Crystal	Space group	Method	Remark	Energy of formation [eV per atom]
Ca$_{6}$ZrSe$_{8}$	Fm-3m	DFT (LDA)	doubtful: it includes the strain energy of another functional's geometry	-1.92
BaIrNiAs$_{2}$	I-4m2	r2SCAN+rVV10	-	-0.70
Mg$_{3}$SnTe$_{4}$	P4/mmm	DFT-HSE06	-	-0.77
Cu$_{2}$Zn$_{3}$O$_{5}$	R3m	SevenNet-0 (machine-learned potential)	-	-1.04
CoPdP	P4/nmm	DFT-HSE06	doubtful: it includes the strain energy of another functional's geometry	-0.53
GeN₄SiZr	#74	DFT-PBEsol	-	-0.68
CoCuIn$_{3}$	P3m1	DFT-PBEsol	-	-0.02
ZrFe$_{5}$	F-43m	DFT (LDA)	doubtful: it includes the strain energy of another functional's geometry	-0.08